crystal & space group & system & theory & remark & electron effective mass [electron masses] & experiment \\
\hline
Ba2 O6 Pb1 Zr1 & No. 87 & under biaxial strain of -0.8% in the (001) plane & DFT (PBEsol) & - & 0.37 & - \\
WMoSe4 & P-6m2 & -1.2% biaxial strain in the (0001) plane & GFN1-xTB (tight binding) & - & 0.70 & - \\
Cd6 Se5 Te1 & No. 8 & under biaxial strain of +1.6% in the (100) plane & DFT (PBEsol) & - & 0.06 & - \\
Ag1 F3 K2 & No. 164 & - & DFT (PBEsol) & - & 0.67 & - \\
Sc2ZrHfO7 & Cmc21 & - & DFT (PBE) & - & 2.47 & - \\
MgCdW2O8 & P2 & +3.6% uniaxial strain along [001], other dimensions held & MS2 & - & 2.64 & - \\
Cd1 Pb1 Te2 & No. 156 & - & DFT (PBE) & - & 0.33 & - \\
Al1 N2 P1 & No. 160 & - & DFT (PBEsol) & doubtful: the gap is so narrow that the bands may be inverted & 0.46 & - \\
Mg1 O4 Zn3 & No. 8 & +1% uniaxial deformation along [001], cell otherwise fixed & DFT (PBEsol) & - & 0.20 & - \\
Hf2 S6 Zr1 & - & two-dimensional crystal & DFT (PBEsol) & doubtful & 0.43 & - \\
cubic perovskite PbSnO3 & Pm-3m & - & GLLB-SC & - & 0.30 & - \\
anhydrite (CaSO$_4$) & No. 63 & +1.6% uniaxial deformation along [100], cell otherwise fixed & DFT (PBEsol) & - & 0.52 & - \\
Al2 S1 Se1 & No. 156 & under biaxial strain of +4.5% in the (0001) plane & r2SCAN+D3(BJ) & - & 0.47 & - \\
cubic perovskite SnTiO$_3$ & - & same cell size and shape as PbTiO$_3$ & r2SCAN+rVV10 & doubtful & 0.69 & - \\
Cd2 O8 Sn3 & No. 12 & - & DFT (PBEsol) & - & 0.21 & - \\
As1 Sb1 Sr3 & No. 221 & 2 GPa & DFT (PBEsol) & doubtful: the gap is so narrow that the bands may be inverted & 0.04 & - \\
F1 H4 N1 & No. 186 & - & r2SCAN meta-GGA & - & 0.63 & - \\
Ti2Si3C5 & R3m & - & r2SCAN meta-GGA & - & 0.83 & - \\
fluorite TiO$_2$ & No. 225 & - & DFT (PBE) & - & 0.75 & TiO2 (anatase, I41/amd): electron mass = 1 m_e (single crystal) \\
Al3 N8 Sc2 Y3 & No. 8 & - & DFT (PBEsol) & - & 0.28 & - \\
Cs4 Se4 Ti1 & No. 215 & - & DFT (PBEsol) & - & 1.63 & - \\
Al5 N6 Sc1 & No. 146 & +3% (11$\bar{2}$0) biaxial strain, out-of-plane dimension fixed & DFT-LDA & - & 0.31 & - \\
BaMgTi2O6 & R3m & - & r2SCAN meta-GGA & - & 1.74 & - \\
CaCdAsBr & Pmm2 & at 1 GPa & AM05 & - & 0.24 & - \\